First-principles data

formula, space group, case, theory, remark, isotropic HFCC of ²⁹Si [MHz], axial spin-dipolar term b of the ²⁹Si A-tensor (A∥ = a_iso + 2b) [MHz]
c-Si, -, "tellurium-tellurium pair (TeSi–TeSi), charge +1, spin 1/2, about C3v symmetry, nucleus: Si with 4 Si at 2.35 to 2.36 Å, 5.73 Å from the atom with the most spin, mean of 6 alike", HSE06, probably depends on the cell's size; the isotropic part lacks core polarization, -18.0, -0.33
4H-SiC, P63mc, "Mg on Si's site next to Mg on Si's site, 4H polytype, charge +1, spin 5/2, on the hexagonal site of Si and the quasi-cubic site of Si, about Cs symmetry, nucleus: Si with 4 C at 1.84 to 1.88 Å, 3.89 Å from the atom with the most spin, mean of 2 alike", r2SCAN on HSE06 geometries, the isotropic part lacks core polarization, 9.53, -0.18